Simulation summary

compound & system & functional & remark & result \\
\hline
gaseous AlCl3(NHMe2) & name: trichloro(dimethylamine)aluminium & CCSD(T)//ωB97X-D3(BJ) & not checked against measurements; the ion is at best metastable; a dipole-bound anion wouldn't show in this basis & electron affinity E(optimized neutral) − E(optimized anion) -0.39 eV \\
gaseous Al(NMe2)3 & name: tris(dimethylamido)aluminium & ωB97M-V//ωB97X-D3(BJ) & not checked against measurements; the ion is at best metastable & electron affinity E(optimized neutral) − E(optimized anion) -0.34 eV; vertical detachment energy (VDE) of the anion 0.50 eV \\
gaseous Zn(GeH3) & name: (germyl)zinc & ωB97M-V//ωB97X-D3(BJ) & not checked against measurements & electron affinity E(optimized neutral) − E(optimized anion) 1.50 eV \\
gaseous Al(CH2Ph)Cl2 & name: (benzyl)dichloroaluminium & r2SCAN-D4//ωB97X-D3(BJ) & not checked against measurements & electron affinity E(optimized neutral) − E(optimized anion) 1.21 eV; vertical detachment energy (VDE) of the anion 2.30 eV \\